Computed values

[PBE+rVV10L] Sr2TiTaO6 in P4/mmm, +1.5% uniaxial strain along [100]: electronic DOS in a window of about ±0.2 eV centered on the Fermi energy = 0.225 states/eV per atom
[DFT-PBE] ordered Sn0.5Si0.5C in P3m1: second-order elastic constant C13 = 45.69 GPa, second-order elastic constant C33 = 390.3 GPa, second-order elastic constant C44 = 98.07 GPa, Poisson's ratio (Hill) = 0.192, calculated Vickers hardness (empirical relation) = 17.81 GPa, speed of sound (longitudinal, polycrystalline) = 7.679 km s⁻¹
[rev-vdW-DF2] ZrMoSe4 in P-6m2, under biaxial strain of +2% in the (0001) plane: atomic volume = 23.4 Å3/atom
[HSE06@PBE] ZrHfO4 in P-4m2: calculated minimum direct band gap = 6.405 eV
[PET-OMAD-S (machine-learned potential)] Cu2Au in I4/mmm: atomic volume = 13.2 Å3/atom
[DFT-PBE] Co3In2 in R-3m: mass density = 8.706 g/cm³, mean nearest-neighbour (NN) spacing = 2.533 Å, a-axis length = 5.267 Å, lattice parameter c = 19.36 Å, average distance from the Co site to its 11 nearest neighbors = 2.633 Å
[DFT-PBEsol] HgZn4Te5 in I-4: calculated band gap = 0.83 eV
[DFT-PBE] LaTiO3 in P3m1: magnetic moment = 0.20 μ_B/atom [expt.: LaTiO3 (phase not stated): saturation moment per atom = 0.0014 μB (polycrystal, 4.2 K, weak ferromagnet, approximate value)]